First-principles data

## zircon-type HfSiO4, Ni at the Hf position, μ_tot(q = -1) = 3 μB, μ_tot(q = -2) = 2 μB
r²SCAN results
remark: a real capture probably passes through an excited state; from an extrapolated curve; such barriers missed their lab check, and real ones can be far lower
classical capture barrier from the configuration-coordinate curves (hole capture at charge -2): 0.11 eV

## BN [F-43m], complex of C at the B position and C at the N position, lowest-energy configuration for each charge state
r²SCAN results
remark: one charge would lose its carrier to a band; not checked against measurements
transition level above valence band (+1/0): -0.25 eV
pressure coefficient of the transition level's height above the valence band (+1/0): -2 meV/GPa
pressure coefficient of the transition level's depth below the conduction band (+1/0): 5 meV/GPa

## amorphous indium zinc oxide with an atomic In:Zn ratio of 2:1, O atom (neighbours Zn at 1.95 Å (which has 4 O), In at 2.09 Å (6 O), In at 2.11 Å (6 O)), quenched sample no. 2, free of defects, convolved with a 1 eV broadening function, energies calibrated on the observed peak of ZnO
LAK with a full core hole on r2SCAN geometries results
remark: such values missed their lab check; a learned potential made the glass
onset of the O K-edge absorption (where the cross-section reaches 0.25 Mb): 530.91 eV
centroid of the O K-edge absorption (over 528 to 548 eV): 538.58 eV
peak energy of the O K-edge absorption (1st of 5 peaks): 532.6 eV
peak energy of the O K-edge absorption (2nd of 5 peaks): 536.7 eV
peak energy of the O K-edge absorption (3rd of 5 peaks): 538.8 eV
peak energy of the O K-edge absorption (4th of 5 peaks): 541.5 eV

## amorphous In-Ga-Zn-O (In:Ga:Zn = 2:1:2), O atom (neighbours Ga at 1.89 Å (which has 5 O), Zn at 1.90 Å (4 O), Zn at 1.91 Å (5 O); 3.95 Å from the defect) at an O vacancy (charge 0; the missing O was bonded to 1 In and 3 Zn; nearest metals Zn at 1.5 Å, In at 1.9 Å, Zn at 2.3 Å, Zn at 2.5 Å and Zn at 3.7 Å)
HSE06 on r2SCAN geometries results
remark: such values missed their lab check; a learned potential made the glass
quadrupole coupling C_Q of ¹⁷O: 4.08 MHz
field-gradient asymmetry η: 0.34

## theta-Al2O3 [C2/m], N on O's site next to N on O's site, in its lowest form at each charge
HSE06 results
remark: not checked against measurements
relaxation volume (charge +2, Fermi level at the valence band top): 6.9 Å³
relaxation volume (charge +2, Fermi level at the conduction band bottom): 21.4 Å³
slope of the formation energy with tensile biaxial strain in the (001) plane (charge +2, Fermi level at the valence band top): -75 meV/%
slope of the formation energy with tensile strain under uniaxial stress along [100] (charge +2, Fermi level at the valence band top): 61 meV/%

## cubic Y2O3 [Ia-3], Ge on Y's site next to a vacancy of Y, charge -1, spin 1/2, on the Y site with 6 O at a mean 2.28 Å and the Y site with 6 O at a mean 2.28 Å, about C1 symmetry, nucleus: Y with 6 O at 2.20 to 2.49 Å, 2.21 Å from the atom with the most spin
PBEsol on HSE06 geometries results
remark: this charge is never the stable one; the isotropic part lacks core polarization
isotropic ⁸⁹Y hyperfine coupling a: 7.69 MHz
axial ⁸⁹Y hyperfine coupling b (A∥ = a + 2b): -0.14 MHz

## normal spinel MgAl2O4, Pd at the Mg position, chemical potentials referenced to the elemental phases
r2SCAN with HSE06 band edges results
remark: not checked against measurements
formation energy with Fermi level in mid gap: 7.45 eV
most stable charge with Fermi level in mid gap: 0.00 e

## fluorinated monoclinic HfO2(-111), with 18.3 F per nm², band of the Hf-F stretch of F bonded to two Hf (mixed with the skeletal bend at Hf bonded to four F and three O; skeletal bend at Hf bonded to three F and four O; the lower in wavenumber of 2 such; 3 modes per cell), simulation cell of 1.3 nm²
PBEsol results
remark: not checked against measurements; less sure, as it couples to atoms that were held; rough, from few k-points
infrared intensity (per cell, summed over both in-plane directions): 140 km/mol

## w-AlN, complex of Ti at the Al position and Zr at the Al position, charge -1, spin 1/2, about Cs symmetry, nucleus: N with 3 Al at 1.87 to 1.89 Å, 1 Ti at 2.09 Å and 1 Zr at 2.59 Å, 2.59 Å from the atom with the most spin
HSE06 results
remark: the ground state is unsure; the sign means little, as η is near 1
quadrupole coupling eQVzz/h of ¹⁴N: 0.80 MHz
field-gradient asymmetry η: 0.90

## β-Si3N4(0001) terminated with 6.0 NH2 and 6.0 NH groups per nm², reaction N-SiH2(NHtBu)* + NH2 → N-SiH(NHtBu)* + NH3 (hydrogen abstraction by a radical; following N-H* + SiH2(NHtBu)2 → N-SiH2(NHtBu)* + tBuNH2; the grafted Si is bonded to one NH of the surface), simulation cell of area 1.50 nm²
HSE06-D3(BJ)//r2SCAN+rVV10 results
calculated gap of the thin slab with its surface states (before the step): 4.18 eV
highest occupied level of the slab (before the step, relative to vacuum): -4.97 eV
lowest unoccupied level of the slab (before the step, relative to vacuum): -0.79 eV
calculated gap of the thin slab with its surface states (at the transition state): 2.79 eV
calculated gap of the thin slab with its surface states (after the step, with any gaseous product gone): 2.78 eV
highest occupied level of the slab (after the step, with any gaseous product gone, relative to vacuum): -4.42 eV

## C diffusion into the Si-terminated C49-TiSi2(021) surface, axes a < c < b, 1.2 C atoms/nm², from its most stable site on the surface to that up to 2.37 Å deep
RPBE + harmonic transition-state theory on rescaled rev-vdW-DF2 geometries and vibrations results
remark: not checked against measurements; the real surface would probably be partly covered by its own adatoms
log10 of the rate constant in s⁻¹ (200 °C): -3.4
log10 of the rate constant in s⁻¹ (300 °C): -0.5
log10 of the rate constant in s⁻¹ (400 °C): 1.5

## amorphous-phase Nb2O5, reaction Nb-O + H2S → Nb-SH + H-O of one molecule with one Nb-O bond, representative scissile bond of 1.94 Å, attacked Nb center 7-fold coordinated by O, departing O 2-fold by Nb with a bond angle of 166°
r2SCAN+rVV10 results
remark: a learned potential made the glass; other bonds change too; the attacked bond doesn't fully break
zero-point correction to the transition-state energy (relative to the free gas and the empty glass): 0.04 eV
zero-point correction to the reaction energy (from the free gas and the empty glass): 0.18 eV